Simulation summary

We ran PBEsol on Ba1 K1 Na4 in P-6m2, hexagonal and found that its elastic modulus C33 is 13.44 GPa, its elastic modulus C44 is 4.03 GPa and its Poisson's ratio (Voigt–Reuss–Hill average) is 0.275.
When Al1 Cu1 Li6 in P-6m2, hexagonal is calculated with PBEsol, the elastic modulus C33 is 65.14 GPa, the elastic modulus C44 is 7.35 GPa and the Poisson's ratio (Voigt–Reuss–Hill average) is 0.352.
When ordered In0.5Al1.5O3 in R3, rhombohedral is calculated with PBE, the elastic modulus C33 is 341.2 GPa, the elastic modulus C44 is 94.42 GPa, the Poisson's ratio (Voigt–Reuss–Hill average) is 0.271, the aggregate compressional wave velocity VP is 8.320 km/s, the polycrystalline shear wave velocity is 4.667 km/s and the θD from the mean sound velocity is 724.2 K.
When C3 Hf1 Ta2 in P-3m1, trigonal is calculated with PBE, the elastic modulus C33 is 541.0 GPa, the elastic modulus C44 is 241.9 GPa, the Poisson's ratio (Voigt–Reuss–Hill average) is 0.208, the aggregate compressional wave velocity VP is 6.515 km/s, the polycrystalline shear wave velocity is 3.955 km/s and the θD from the mean sound velocity is 574.5 K.
We ran LDA on Ag1 Cl6 Cs2 Ga1 in P-3m1, trigonal and found that its elastic modulus C33 is 38.14 GPa, its elastic modulus C44 is 1.63 GPa and its Poisson's ratio (Voigt–Reuss–Hill average) is 0.340.
We ran PBEsol on In5P3As2 in I-4m2 and found that its elastic modulus C33 is 87.69 GPa, its elastic modulus C44 is 39.26 GPa, its Poisson's ratio (Voigt–Reuss–Hill average) is 0.293, its empirically estimated Vickers hardness is 4.502 GPa, its aggregate compressional wave velocity VP is 4.458 km/s and its polycrystalline shear wave velocity is 2.413 km/s.
We ran PBE on Ge2 Se1 Sn1 Te2 in P3m1, trigonal and found that its elastic modulus C33 is 36.26 GPa, its elastic modulus C44 is 24.53 GPa, its Poisson's ratio (Voigt–Reuss–Hill average) is 0.224, its aggregate compressional wave velocity VP is 3.260 km/s, its polycrystalline shear wave velocity is 1.943 km/s and its θD from the mean sound velocity is 210.6 K.
We ran PBE on Pb2 S2 Se1 Sn1 in P3m1, trigonal and found that its elastic modulus C33 is 54.07 GPa, its elastic modulus C44 is 23.93 GPa, its Poisson's ratio (Voigt–Reuss–Hill average) is 0.276, its aggregate compressional wave velocity VP is 3.208 km/s, its polycrystalline shear wave velocity is 1.786 km/s and its θD from the mean sound velocity is 196.5 K.